Calculated properties

tetragonal Fe₄Ni₅ (space group I4/mmm)
functional: MACE-MPA-0 (machine-learned potential)
energy of formation: -0.04 eV per atom

orthorhombic InGa₆As₅Sb₂ (space group Imm2)
functional: PBEsol
bulk modulus: 61 GPa